Simulation summary

CaGaZn$_3$ (I4mm, #107), point defect In$_{\mathrm{Ga}}$, on 1 of 5 sublattice sites; MS0 (remark: doubtful: it includes the strain energy of another functional's geometry); substitution energy: 0.37 eV
Mo$_3$Ti (Cmmm, #65), point defect Vac$_{\mathrm{Mo}}$ (q = 0) (next to 6 Mo and 2 Ti), 36 atoms/cell; HSE06; N(E) within ~0.4 eV of E$_F$: 0.702 states/eV per atom
β-BH$_4$K(001) surface, 6.5 Å slab; MS2 (remark: doubtful: it includes the strain energy of another functional's geometry); surface energy per unit area: 0.13 J/m2
La3In2 (Immm), (010) surface, 11.1 Å film; PBEsol; surface energy per unit area: 1.04 J/m2
NbO$_4$Ru(100) surface (P-42$_1$m, #113), 9.6 Å slab; PBEsol; N(E) within ~0.2 eV of E$_F$: 0.383 states/eV per atom
HfPtS2Se2 (P3m1), As substituting for Se (next to 3 Pt), 1 in 8; r2SCAN+rVV10 (remark: doubtful: it includes the strain energy of another functional's geometry); substitution energy: 0.96 eV
MgPb3Se2Te2 (R3m), Cl substituting for Se (next to 3 Mg and 3 Pb), 1 in 8; r2SCAN; cell length a: 4.346 Å; unit-cell parameter c: 44.14 Å; doped-site bond distance d$_{avg}$, averaged over the 6 nearest neighbours: 3.125 Å; volume change per atom: 0.548 %
CRhV$_2$(11-20) surface (R3m, #160), 7.1 Å slab; PBEsol; N(E) within ~0.2 eV of E$_F$: 0.968 states/eV per atom
BaMgPdZn (R3m), In substituting for Mg, 1 in 8; r2SCAN; substitution energy: -0.35 eV
C$_2$Ge$_2$Si$_3$Sn(110) surface (Fmm2, #42), 4.9 Å slab; HSE06; E$_{vac}$ − E$_{VBM}$: 5.02 eV
Cu$_4$Ga$_6$Y (P-6m2, #187), point defect Cd$_{\mathrm{Ga}}$ (12-fold site), on 1 of 18 sublattice sites; r2SCAN; substitution energy: 0.26 eV
GaIn$_2$Mg$_6$ (P-62m, #189), point defect Ga$_{\mathrm{i}}$ (q = 0), 27-atom simulation cell, with respect to the elemental phases; PET-OMAD-S (machine-learned potential); ΔE$_f$: 1.43 eV
BaO$_3$Ti (Amm2, #38), point defect Cd$_{\mathrm{Ti}}$, on 1 of 8 sublattice sites; r2SCAN; cell length a: 4.033 Å; length of lattice vector b: 5.742 Å; unit-cell parameter c: 5.762 Å; doped-site bond distance d$_{avg}$, averaged over the 6 nearest neighbours: 2.206 Å; volume change per atom: 2.469 %
Ba2Ag (P-3m1), (10-10) surface, 8.2 Å film; r2SCAN; calculated energy gap: 0.00 eV
MnAl6 (Cmcm), Li substituting for Al (site 1 of 3), 1 in 24; r2SCAN+rVV10; substitution energy: 0.70 eV
AlGaN$_3$Sc (Cmc2$_1$, #36), point defect Sc$_{\mathrm{Al}}$ (q = 0), 24 atoms/cell; optB86b-vdW; calculated widest band gap in the vicinity of the Fermi level: 3.121 eV; calculated electronic gap between occupied and empty levels: 3.121 eV
Ag$_5$Cu$_2$ (C2/m, #12); HSE06 (remark: doubtful: it includes the strain energy of another functional's geometry); E$_{form}$: 0.05 eV/atom
AlGa$_2$Pt$_2$(0001) surface (P-3m1, #164), 10.3 Å slab; HSE12; vacuum work function: 4.33 eV
Cu4Zn3Al2 (P-3m1), (10-10) surface, 3.6 Å film; PBEsol; vacuum work function: 4.09 eV
GaN, point defect Ca$_{\mathrm{Ga}}$, on 1 of 18 sublattice sites; PBEsol; cell spin magnetic moment: 0.997 μB; largest on-site spin moment: 0.129 μB
Mo$_2$V$_5$, (100) surface slab, t$_{film}$ ≈ 9 Å, surface ∥ parent {332}_cubic, outermost V → Ta; MS-PBEl; N(E) within ~0.2 eV of E$_F$: 0.899 states/eV per atom
Au$_2$BiMg(110) surface (P4/mmm, #123), 7.3 Å slab; HSE06; calculated energy gap: 0.00 eV
S$_2$Se$_2$SnTi (P-3m1, #164), point defect Vac$_{\mathrm{Ti}}$ (q = 0), 54-atom simulation cell, with respect to the elemental phases; r2SCAN+D3(BJ); ΔE$_f$: 7.64 eV
Co$_2$P$_2$Zr, (100) surface slab, film thickness ~7 Å, plane indexed on the ordered lattice, Ni replacing the outermost Co atoms; r2SCAN; calculated energy gap: 0.00 eV
ordered In$_{0.25}$Al$_{0.75}$P(010) surface (Cm, #8), 5.9 Å slab; PBEsol; electron affinity χ: 4.50 eV
MgPd$_2$Y$_3$ (P4/mmm, #123); r2SCAN; V/N: 23.6 Å3/atom
Lu$_2$NbO$_8$V (I-4m2, #119); LDA; orientationally averaged effective hole mass (harmonic average): 4.399 m₀
Y2IrPt3Al4 (P-4m2), neutral Al vacancy (site 2 of 3), 40-atom cell; r2SCAN+SOC; N(E) within ~0.4 eV of E$_F$: 0.490 states/eV per atom
ordered InAs$_{0.625}$Sb$_{0.375}$ (Pm, #6), point defect Ti$_{\mathrm{In}}$ (site 8 of 8), on 1 of 16 sublattice sites; LDA (remark: doubtful: the moment doesn't fit the electron count, so bands are partly filled on this k-mesh); calculated electronic gap between occupied and empty levels: 0.000 eV
MgNi (P6$_3$/mmc, #194); r2SCAN+rVV10; N(E) within ~0.4 eV of E$_F$: 0.724 states/eV per atom
As$_4$Au$_3$Ba$_2$Cu (C222, #21), point defect Li$_{\mathrm{Au}}$ (5-fold site), on 1 of 9 sublattice sites; r2SCAN+SOC; N(E) within ~0.4 eV of E$_F$: 0.356 states/eV per atom
GaAl2PAs2 (Immm), (100) surface, 3.6 Å film; r2SCAN; E$_{vac}$ − E$_{VBM}$: 5.07 eV